gas-phase ion-pair dissociation e⁻ + WI2 → WI⁺ + I⁻ + e⁻; PBE0-D3(BJ)//ωB97X-D3(BJ) (remark: not checked against measurements); 0 K thermochemical threshold energy 7.85 eV
the second transition state in the aqueous cleavage of the Si-O bond of Si(CH3)3-OSi(OH)3 (a cluster model of a silylated oxide or low-k film) by HF2⁻, 3 further explicit waters, etchant at 1 mol/L, associative path; at this point: Si-O breaks and H transfer; ωB97M-V/SMD//B3LYP-D4; WBI(Si–O_leaving) 0.29; intrinsic atomic orbital (IAO) charge on the Si center 1.56 e; q_IAO(leaving O) -0.96 e
amorphous gallium-zinc oxide (1:1 Ga:Zn), Zn atom (neighbours O at 1.93, 1.94, 1.96 and 2.33 Å; nearest metal Zn at 2.89 Å; 2.58 Å from the defect) at interstitial H (charge +1; as a hydroxyl; nearest metals Ga at 2.4 Å, Ga at 2.6 Å, Zn at 2.6 Å, Zn at 2.6 Å and Zn at 2.6 Å); r2SCAN (remark: not checked against measurements; a learned potential made the glass; includes a lasting rearrangement of the glass; without the cell's charged background, about 0.2 eV higher per unit of positive charge; with the core hole its sign may differ); ΔEB(Zn 1s, initial state) with respect to the pristine-film Zn average 0.80 eV; ΔEB(Zn 1s, initial state) with respect to the same site in the defect-free cell 0.49 eV
a-SiO2 with a surface OH coverage of 4.1 per nm², reaction O-H* + MoO2Cl2 → O-MoO2Cl* + HCl at a full inhibitor layer of acetic acid (bound by AcOH + OH* → C2H3O2* + H2O; 3.4 per nm²), less one molecule per cell,, supercell area of 1.45 nm²; optB88-vdW//r²SCAN+rVV10 (remark: not checked against measurements; an unconfirmed saddle; one patch of a glass that a learned potential made; the slab has a lower form); ΔE‡ relative to the separated reactants -0.08 eV; ETS − EIS, with the adsorbed state as initial state (IS) 0.76 eV
h-ZnO (layers fixed flat) with 25% Mg on the cation sublattice in fully substituted c-axis columns, fully relaxed Zn36Mg12O48 supercell; PBEsol (remark: not checked against measurements); unit-cell dimension a 3.443 angstrom; cell length c 4.373 angstrom
gaseous AlH2F, name: fluorodihydridoaluminium; binary-encounter-Bethe (BEB) theory on Hartree-Fock orbitals with an ωB97M-V threshold (remark: not checked against measurements); total ionisation cross section σ_ion for 100 eV electrons 4.30 Å²; total ionisation cross section σ_ion for 200 eV electrons 3.47 Å²; total ionisation cross section σ_ion for 500 eV electrons 2.09 Å²; total ionisation cross section σ_ion for 1000 eV electrons 1.28 Å²
gaseous Hf(SH)⁺, cation of: (sulfanyl)hafnium; ωB97M-V//ωB97X-D3(BJ) (remark: spin-contaminated); spin multiplicity of the ground state 1
tetragonal MoSi2 (I4/mmm), Pt(Mo) defect, chemical potentials bounded by the elemental phases or spontaneous vacancy formation, competing compounds not considered; PBEsol on r²SCAN geometries (remark: not checked against measurements; may not be converged with the cell's size); dissolution energy of Pt from bulk Pt (Mo-rich) 1.98 eV; dissolution energy of Pt from bulk Pt (Si-rich) 0.17 eV
CN/Rh(111), A = 1.01 nm²; rev-vdW-DF2; mean formation energy per adsorbate at 9.9 per nm², referenced to CH4(g), NH3(g) and H2(g) 2.85 eV; mean formation energy per adsorbate at 10.9 per nm², referenced to CH4(g), NH3(g) and H2(g) 2.99 eV; mean formation energy per adsorbate at 12.9 per nm², referenced to CH4(g), NH3(g) and H2(g) 3.24 eV; mean formation energy per adsorbate at 15.9 per nm², referenced to CH4(g), NH3(g) and H2(g) 3.67 eV
TiAl (P4/mmm), free-standing 0.69 nm thick (111) film, indices of the four-atom cell, 3 atomic layers; PBEsol on rescaled r²SCAN geometries (remark: this method missed its lab check on elements' work functions); workfunction ϕ 4.35 eV
Si dangling bond (Si₂Ge back-bonds) near the interface of HfO2/SiO2 with Si0.5Ge0.5(001) strained to the Si lattice, 0.6 Å below interface 1 on the Si0.5Ge0.5 side, top SiO2/Si0.5Ge0.5(001) interface; HISS (remark: one site in one model; shallow levels aren't counted); charge state with minimum formation energy at the Si0.5Ge0.5 VBM 0.00 e; stable charge state at the CBM of Si0.5Ge0.5 -1 e
gas-phase ion-pair dissociation e⁻ + GeCl3I → GeCl2I⁺ + Cl⁻ + e⁻; B2GP-PLYP-D3(BJ)//ωB97X-D3(BJ) (remark: not checked against measurements); 0 K thermochemical threshold energy 8.22 eV